First-principles data

- Y2IrSi (space group Amm2, #38), uniaxial strain ε = -1% along [001]: hybrid DFT (HSE06) (remark: without LO-TO splitting) highest phonon wavenumber at q = 0 (without LO–TO splitting) 337 cm^-1
- CuPd2In (space group Fm-3m), on the lattice of HfPd2In: optB88-vdW (remark: without LO-TO splitting) highest phonon wavenumber at q = 0 (without LO–TO splitting) 135 cm^-1
- brownmillerite Sr2In2O5, uniaxial strain ε = +1% along [001]: DFT (r2SCAN) (remark: without LO-TO splitting) highest phonon wavenumber at q = 0 (without LO–TO splitting) 679 cm^-1
- Ga2Al3As5 (space group Cm), at 2 GPa: DFT-PBEsol (remark: without LO-TO splitting) highest phonon wavenumber at q = 0 (without LO–TO splitting) 374 cm^-1
- ZrGaCd2 (space group I4/mmm): DFT (r2SCAN) (remark: without LO-TO splitting) highest phonon wavenumber at q = 0 (without LO–TO splitting) 193 cm^-1
- CaRuCu2 (space group R3m, #160): DFT (r2SCAN) (remark: without LO-TO splitting) highest phonon wavenumber at q = 0 (without LO–TO splitting) 261 cm^-1
- ZnMoN2 (space group P63mc, #186): DFT-PBEsol (remark: without LO-TO splitting) highest phonon wavenumber at q = 0 (without LO–TO splitting) 856 cm^-1
- AgGaGeSe4 (space group I-4): DFT (r2SCAN) (remark: without LO-TO splitting) highest phonon wavenumber at q = 0 (without LO–TO splitting) 274 cm^-1
- LuBiO4 (space group P2/c, #13): DFT-PBEsol (remark: without LO-TO splitting) highest phonon wavenumber at q = 0 (without LO–TO splitting) 630 cm^-1
- Mg3BN3 (space group P4/mmm, #123): hybrid DFT (HSE06) (remark: without LO-TO splitting) highest phonon wavenumber at q = 0 (without LO–TO splitting) 1795 cm^-1
- BaSr2O3 (space group Immm, #71): DFT-PBEsol (remark: without LO-TO splitting) highest phonon wavenumber at q = 0 (without LO–TO splitting) 345 cm^-1
- Si3Ni2 (space group I4/mmm, #139): PET-OMat-S (machine-learned potential) (remark: without LO-TO splitting) highest phonon wavenumber at q = 0 (without LO–TO splitting) 468 cm^-1
- YSc6GaN8 (space group Cmmm, #65): DFT (r2SCAN) (remark: without LO-TO splitting) highest phonon wavenumber at q = 0 (without LO–TO splitting) 648 cm^-1
- InGaTe2 (space group I4/mcm, #140), -1.5% strain along [100], no Poisson relaxation: DFT (r2SCAN) (remark: doubtful: differences from other cells or methods may come from unequal k-meshes, smearings or other settings; without LO-TO splitting) highest phonon wavenumber at q = 0 (without LO–TO splitting) 229 cm^-1
- MgPd2Cu (space group Fm-3m, #225): DFT (r2SCAN) (remark: without LO-TO splitting) highest phonon wavenumber at q = 0 (without LO–TO splitting) 287 cm^-1
- Ba2YAgO4 (space group P4/mmm, #123): hybrid DFT (HSE06) (remark: without LO-TO splitting) highest phonon wavenumber at q = 0 (without LO–TO splitting) 625 cm^-1
- TaTi3C2N2 (space group I4/mmm, #139): GFN1-xTB (tight binding) (remark: without LO-TO splitting) highest phonon wavenumber at q = 0 (without LO–TO splitting) 785 cm^-1
- Na2Cu2ZrSe4 (space group C2/m, #12), in the unit cell of Na2Cu2ZrS4: DFT (r2SCAN) (remark: without LO-TO splitting) highest phonon wavenumber at q = 0 (without LO–TO splitting) 254 cm^-1
- ZrMoN (space group P4/nmm, #129), P = 8 GPa: MACE-MPA-0 (machine-learned potential) (remark: without LO-TO splitting) highest phonon wavenumber at q = 0 (without LO–TO splitting) 576 cm^-1
- BiRhCl6 (space group C2, #5): rVV10 (remark: without LO-TO splitting) highest phonon wavenumber at q = 0 (without LO–TO splitting) 294 cm^-1
- BaAuZn3 (space group I4mm): HISS (remark: doubtful: it relaxed to a cell whose proportions differ from the given one's by over 8%; without LO-TO splitting) highest phonon wavenumber at q = 0 (without LO–TO splitting) 148 cm^-1
- Pt (space group Cmcm, #63): DFT-PBEsol (remark: without LO-TO splitting) highest phonon wavenumber at q = 0 (without LO–TO splitting) 181 cm^-1
- Sc2InAlN4 (space group Cmmm): PET-OMat-S (machine-learned potential) (remark: without LO-TO splitting) highest phonon wavenumber at q = 0 (without LO–TO splitting) 643 cm^-1
- Nb3Ag2 (space group I4/mmm, #139): MACE-MPA-0 (machine-learned potential) (remark: without LO-TO splitting) highest phonon wavenumber at q = 0 (without LO–TO splitting) 187 cm^-1